Computed values

At the DFT-HSE06 level, the Ba 3d5/2 level in BT4 (BaTi4O9) [#59] shows a binding energy from the valence band top of 773.76 eV.
At the DFT-HSE06 level, the Cu 2p3/2 level in 3R-LaCuO2 shows a binding energy from the valence band top of 929.22 eV.
According to DFT-HSE06, the S 2p3/2 level in zinc blende ZnS [#216] has a binding energy from the valence band top of 160.31 eV.
According to DFT-HSE06, the Mg 2p3/2 core level of MgZnSe2 [P-4m2] has a binding energy from the valence band top of 48.95 eV.
According to DFT-HSE06, the Ga 2p3/2 level in CuPt-ordered GaAlAs2 [#160] has a binding energy from the valence band top of 1113.58 eV.
According to DFT-HSE06, the Si 2p3/2 level in orthorhombic silicon(IV) selenide has a binding energy from the valence band top of 100.28 eV.
According to DFT-r2SCAN, the Al 2p level in Al4Sb3As [#215] (reference: aluminium, in space group 225) has a binding energy from the valence band top of 72.87 eV, a binding energy shift of 0.17 eV, an initial state part of the shift of -0.26 eV and a screening part of the shift of 0.43 eV.
According to DFT-HSE06, the Nb 3d5/2 level in Nb2P4O15 [#4] has a binding energy from the valence band top of 203.11 eV.
At the DFT-HSE06 level, the O 1s level in pyrochlore lutetium stannate shows a binding energy from the valence band top of 526.75 eV.
At the r²SCAN+U level, the O 1s level in high-temperature tetragonal La2NiO4 shows a binding energy from the valence band top of 528.72 eV.
According to DFT-HSE06, the Ge 3d5/2 level in chalcopyrite BeGeAs2 has a binding energy from the valence band top of 29.33 eV.
At the DFT-r2SCAN level, the Sb 3d level in Bi3SbTe6 [#166] (reference: antimony, in space group 166) shows a binding energy from the valence band top of 528.54 eV, a binding energy shift of 0.34 eV, an initial state part of the shift of 0.05 eV and a screening part of the shift of 0.30 eV.